DFT results

At the RPBE//rev-vdW-DF2 level, MoO(CH3)Cl adsorbed on Mo(110) (remark: the same calculation in rev-vdW-DF2 missed its lab check; some starts fell apart, so it may be short-lived) shows an E_form (ref. Mo(s), CH4(g), HCl(g), H2O(g), H2(g)) of -0.76 eV.
According to r2SCAN, Al_Ru at the Σ5 (210)[001] STGB of CsCl-type RuAl (antisite areal density 1/1.19 nm⁻²) (remark: not checked against measurements) has a ΔE_seg for the lowest-energy segregation site, bulk RuAl substitutional reference (negative = attractive) of -1.61 eV.
At the PBE0-D3(BJ) level, the gas-phase reaction GeCl3(dmp) → GeCl3 + dmp (dmp: 3-dimethylaminopropyl) (remark: not checked against measurements) shows an enthalpy of bond dissociation at 298 K of 319.3 kJ/mol and a reaction entropy at a temperature of 298 K and a pressure of 1 bar of 216 J/(mol K).
According to HISS, substitutional phosphorus on the oxygen site in bixbyite In2O3 (space group Ia-3) (total magnetization (μB): 1 for q = +4, 0 for q = +3) (remark: it has rearranged away from the named sites; one charge is never the lowest (negative U); one vibration describes it poorly; from an extrapolated curve; such barriers missed their lab check, and real ones can be far lower) has a classical electron capture barrier at charge +4 from the configuration coordinate diagram of 0.30 eV.
At the transition-state theory on rev-vdW-DF2//r2SCAN+rVV10 level, the reaction C3H9OSi* + H* → C3H10OSi at a full inhibitor layer of chlorotrimethylsilane (bound by SiMe3Cl + H* → SiC3H9* + HCl; 2.7 per nm²) on amorphous Al2O3 with 7.2 OH per 100 Å² of surface (supercell area of 1.11 nm²) (remark: r2SCAN+rVV10 missed its lab check on layers' densities and losses; one patch of a glass that a learned potential made; the slab has a lower form) shows a forward activation energy from the Arrhenius equation at 250 °C of 0.25 eV, a log10 of the forward rate constant in s⁻¹ at 250 °C of 10.4, a log10(k_−1/s⁻¹) for the reverse step at 250 °C of 12.4, an Arrhenius desorption energy E_des of the gaseous product, T = 250 °C of 0.78 eV and a log10 k in s⁻¹ for the product desorption step at 250 °C of 11.1.
At the rev-vdW-DF2 level, an adatom of Co on free-standing monolayer 2H-WS2 (remark: not checked against measurements) shows a binding energy of the free neutral atom to the sheet (positive if bound) of 2.51 eV.
At the HSE06 (partly with r2SCAN force constants) + T-matrix level, substitutional phosphorus on the nitrogen site in β-N4Si3 (6h N site, charge +1, 1 unpaired electron) (remark: not checked against measurements; the defect's scattering is probably a little low; a weak resonance can come from the cell's size; leaves out scattering by the defect's spin or reorientation; this method makes the pure crystal's conductivity far too high) shows a resonance frequency for phonon scattering of 2.8 THz.
According to scalar-relativistic r2SCAN, an isolated pair of neutral He and Sb atoms (lowest electronic state found, the interaction energy over the bare nuclei's repulsion) (remark: not checked against measurements) has a V(r)/[Z₁Z₂e²/(4πε₀r)] at a separation of 0.1 Å of 0.466, a V(r)/[Z₁Z₂e²/(4πε₀r)] at a separation of 0.125 Å of 0.403, a V(r)/[Z₁Z₂e²/(4πε₀r)] at a separation of 0.15 Å of 0.352, a V(r)/[Z₁Z₂e²/(4πε₀r)] at a separation of 0.2 Å of 0.280, a V(r)/[Z₁Z₂e²/(4πε₀r)] at a separation of 0.25 Å of 0.227 and a V(r)/[Z₁Z₂e²/(4πε₀r)] at a separation of 0.3 Å of 0.182.
According to r2SCAN+rVV10//rev-vdW-DF2, CH2N(ads) → CH2(ads) + N(ads) on the Ru(10-11) surface (remark: not checked against measurements) has a surface reaction energy ΔE, each adsorbate in its own cell of -0.62 eV.
According to r2SCAN, the F-N pair (F off-centre on a vacant Al site and interstitial N) in Al (space group Fm-3m) (108-site supercell, 2.46 Å apart, sharing 2 host neighbours, F beside 3 Al, N beside 4 Al) has a relaxation volume change ΔV_rel on pairing of -0.6 Å³, a largest displacement among the host lattice atoms of 0.18 Å, a Bader charge on F of -1.02 e, a minimum F-Al distance of 1.86 Å, a displacement of F from the ideal lattice site of 1.34 Å and a Bader charge on N of -2.44 e.
At the rev-vdW-DF2 level, SiClF(ads) → SiCl(ads) + F(ads) on Si-terminated CoSi2(111) (remark: this method missed its lab check) shows an E_a from the adsorbed reactant of 0.93 eV.
At the r2SCAN+rVV10 level, the nonpolar orthorhombic Pbcn polymorph of Hf0.5Zr0.5O2 at cation fractions of 12.5% Sc and 12.5% Ta (zero stress, one Hf12Zr12Sc4Ta4O64 special quasirandom structure (SQS)) (remark: not checked against measurements) shows a short lattice constant of the pseudocubic cell of 4.902 Å, an intermediate pseudo-cubic cell parameter of 5.193 Å and a longest pseudocubic axis of 5.698 Å.
According to RPBE//r2SCAN+rVV10, the reaction O-SiH2I* + NH2 → O-SiHI* + NH3 (hydrogen abstraction by a radical; following O-H* + SiH2I2 → O-SiH2I* + HI; the grafted Si is bonded to one O of the surface) on low-cristobalite SiO2(101) carrying 4.9 single (Q³) SiOH groups per 100 Å² (simulation cell of area 1.63 nm²) (remark: not checked against measurements; depends by tenths of an eV on whether the radical is hydrogen-bonded; depends on whether the radical takes a hydrogen bond) has an E_a (from the adsorbed state) of 0.02 eV, an energy of the activated complex with the isolated reactants taken as zero of -0.29 eV, an E(TS) − E(adsorbed products) of 1.07 eV and an effective barrier with desorption included (largest climb from any state to a later one along the reaction path) of 0.32 eV.
At the detailed balance with unit sticking on rev-vdW-DF2 level, C2H2 on the mixed nitrogen/titanium-terminated TiN (100) surface (remark: this method missed its lab check on binding energies) shows a log10(k_des/s⁻¹) at 200 °C of 9.9, a log10(k_des/s⁻¹) at 300 °C of 11.1 and a log10(k_des/s⁻¹) at 400 °C of 11.9.
At the r2SCAN level, an O atom (bonded to 2 In and 2 Zn; 3.89 Å from the defect) at an O vacancy holding two H (charge +2; as one H on metal and a hydroxyl; the missing O was bonded to 2 Ga and 1 Zn; nearest metals Ga at 1.8 Å, Zn at 1.9 Å, Ga at 2.4 Å, In at 2.8 Å and Zn at 3.6 Å) in a-InGaZnO4 obtained at a quenching rate of 270 K ps⁻¹ (remark: such values missed their lab check; a learned potential made the glass; includes a lasting rearrangement of the glass) shows a ¹⁷O QCC (C_Q) of -3.07 MHz and an asymmetry parameter η of the electric field gradient tensor of 0.31.
According to r2SCAN-D4/SMD//B3LYP-D4, water-induced Si–O bond scission in aqueous Si(OH)3-OSi(OH)3 (a molecular model of SiO2) (associative route in pure H₂O, 3 explicit waters in addition to the reactants) (remark: this method missed its lab check; in ωB97M-V/SMD it lies below a neighboring minimum, so is no barrier from that side) has a Gibbs free energy of the first transition state (Si-O bond formation and 2 H transfers) relative to the separated reactants at 25 °C of 58.0 kJ/mol and a Gibbs free energy ΔG at 25 °C of the second transition state, in which the Si–O bond breaks and H is transferred, referenced to infinitely separated reactants of 63.5 kJ/mol.